First-principles data

Task: estimate the LAK with a full core hole on r2SCAN geometries result for an O atom (neighbours Ga at 1.85 Å (which has 4 O), Ga at 1.89 Å (4 O), In at 2.45 Å (5 O)) in non-crystalline In-Ga oxide of metal composition In:Ga = 1:2 (defect-free, melt-quenched sample 8, broadened by 1 eV, energy scale aligned to the experimental peak of ZnO) (remark: such values missed their lab check; a learned potential made the glass).
Answer: onset of the O K-edge absorption (where the cross-section reaches 0.25 Mb) 532.16 eV, centroid of the O K-edge absorption (over 528 to 548 eV) 538.39 eV, peak energy of the O K-edge absorption (1st of 3 peaks) 533.8 eV, peak energy of the O K-edge absorption (2nd of 3 peaks) 535.5 eV and peak energy of the O K-edge absorption (3rd of 3 peaks) 542.0 eV

Q: What does DD-PBE0 on r2SCAN geometries give for an extra Ru atom in amorphous GeO2 (charge 0, mean over cells) (remark: not checked against measurements; a learned potential made the glass; a lower path may be missing)?
A: The barrier to migrate 10 Å from its lowest site is 2.18 eV.

Task: estimate the DD-PBE0 on HSE06 geometries result for Mn on Hf's site in HfSiO4 (I41/amd) (charge +2, spin 5/2, about Cs symmetry, nucleus: Hf with 8 O at 2.07 to 2.34 Å, 3.37 Å from the atom with the most spin) (remark: hardly checked against measurements for such a metal; the isotropic part lacks core polarization).
Answer: isotropic ¹⁷⁷Hf hyperfine coupling a 2.00 MHz and axial ¹⁷⁷Hf hyperfine coupling b (A∥ = a + 2b) 0.22 MHz

Task: estimate the PBEsol ΔSCF on r2SCAN+rVV10 geometries result for an N atom (in C6H17HfN2O; bonded to 2 C and Hf) of the adsorbed product of the step O-Hf(NEtMe)3* + H2O → O-Hf(NEtMe)2(OH)* + HNEtMe (earlier: Hf(NEtMe)4 binds at O-H and loses NEtMe as HNEtMe) on amorphous InGaZnO4 surface at a coverage of 6.9 OH per nm² (coverage 0.86 × 10¹⁴ cm⁻²) (remark: its lab check passed, but had no case like this; one small patch, and a learned potential made the glass; the surface is metastable, as it has a lower form; the product may have lower forms).
Answer: core-level N 1s binding energy (from the vacuum level of the adsorbate-free surface, calibrated to one measured line) 401.96 eV

Q: What does GGA-PBEsol give for the band of the skeletal bend at Si bonded to C, two Cl and two O (one mode per cell) at the reacting site after the step O-H* + Si(nPr)Cl3 → O-Si(nPr)Cl2* + HCl on hydroxylated m-HfO2(-111) with 2.3 terminal and 2.3 bridging OH groups per nm² (1.3 nm² per periodic cell) (remark: not checked against measurements; the product may have lower forms; rough, from few k-points)?
A: The infrared intensity (per cell, summed over both in-plane directions) is 25 km/mol.

Task: estimate the TASK on r2SCAN geometries result for 4H-SiC:Be (P63mc, [Be] = 3.0×10²¹ cm⁻³, 6.25% of C sites) (charge-neutral periodic doping, quasicubic site bonded to 4 silicon atoms, cell fixed to the undoped r2SCAN lattice, dopant site symmetry 3m, no spin-orbit interaction) (remark: not checked against measurements; another form is close in energy, and other methods may prefer it).
Answer: band velocity relative to the undoped band's (corrected for the array's band folding, valence band, at the level that one hole per dopant would reach) 0.79, spectral weight kept by the unfolded band (valence band, at the level that one hole per dopant would reach) 61 %, share of the band on Be (valence band, at the level that one hole per dopant would reach) 0.5 % and share of the band on the replaced atom before doping (valence band, at the level that one hole per dopant would reach) 4.4 %

Task: estimate the HSE06-D3(BJ)//r2SCAN+rVV10 result for the reaction Zn(C2H5)2(g) + H* → ZnC2H5* + C2H6(g) (exchange with a surface group; the molecule's C atom bonds to the surface group's H atom, and the rest of the molecule stays on the surface) at a surface N atom on H-covered GaN(000-1) (H on three top atoms in four, 1.05 nm² cell) (remark: not checked against measurements).
Answer: activation barrier (from the adsorbed state) 1.17 eV, transition-state energy (relative to the separated reactants) -0.24 eV, reverse barrier (from the adsorbed products) 1.07 eV and overall barrier (largest rise from any state to a later one, desorption included) 1.17 eV

Task: estimate the r2SCAN+rVV10 result for a single Mg adatom on monolayer MoSe2 (remark: this method missed its lab check on barriers).
Answer: hopping diffusion barrier in the easiest direction 0.092 eV

Q: What does r2SCAN+rVV10 give for the ligand transfer F* + SnCl4 → Cl* + SnFCl3, which hands Cl to a top Al atom (originally bonded to 6 F) on α-AlF3(01-12) at the hexacoordinated surface site (1.92 nm² slab cell) (remark: the saddle may be that of another motion)?
A: The zero-point correction to the activation barrier (from the adsorbed state) is -0.04 eV and the zero-point correction to the transition-state energy (relative to the separated reactants) is 0.01 eV.

Task: estimate the transition-state theory on HSE06-D3(BJ)//r2SCAN+rVV10 with a CCSD(T) cluster correction result for the etch step (*NH)(*O)2SiF + HF(g) + HF(g) → (*NH)(*O)SiF2 + *OH + HF(g) (HF breaking the Si-O back bond, with a second HF as the proton's relay; NH in place of one of the site's O neighbours) on hydroxylated α-cristobalite SiO2(101) (4.9 OH/nm², single silanols) (A_cell = 1.63 nm²) (remark: r2SCAN+rVV10 missed its lab check on barriers; a higher saddle may lie on the way).
Answer: log10 of the rate constant of crossing the barrier in s⁻¹ (from the adsorbed state, 25 °C) -18.5, log10 of the rate constant of crossing the barrier in s⁻¹ (from the adsorbed state, 250 °C) -5.5 and log10 of the rate constant of crossing the barrier in s⁻¹ (from the adsorbed state, 600 °C) 1.3

Q: What does r2SCAN + transition-state theory with a kT/h prefactor give for Si• with Ge, O and Si back bonds near the interface of HfO2/SiO2 on Si0.75Ge0.25(001) coherently strained to Si (0.6 Å into the Si0.75Ge0.25 from interface 1, the upper (001) face of Si0.75Ge0.25 against SiO2, total charge 0, reaction: Si-H + H2S → Si-SH + H2) (remark: one path at one site in one model; an end point may not be fully relaxed; the products have a lower arrangement; not checked against measurements)?
A: The log10 of the zero-point-corrected reverse rate per second (at 125 °C) is -15.4 and the log10 of the zero-point-corrected reverse rate per second (at 400 °C) is -3.6.

Task: estimate the r2SCAN+rVV10 result for the reaction Si-O + H2O → Si-OH + H-O of one molecule with one Si-O bond in TiSi2O6 in non-crystalline form (at a typical Si–O–Si linkage of 134°, breaking bond 1.61 Å, target Si bonded to 4 O, leaving O to 2 Si) (remark: this method missed its lab check on reaction energies; a learned potential made the glass; other bonds change too; the search is unsure in glasses with a metal; the attacked bond doesn't fully break; counted from a lower form of the glass).
Answer: free energy of reaction (each gas at 1 bar, 25 °C) 0.85 eV, free energy of reaction (each gas at 1 bar, 400 °C) 1.50 eV and free energy of reaction (each gas at 1 bar, 900 °C) 2.34 eV